Calculated properties

Within PBE+D3(BJ), germanium carbide (GeC) (space group R-3m, No. 166) (under an applied pressure of 3 GPa) (remark: doubtful) is found to have a unit-cell parameter c of 19.10 Å.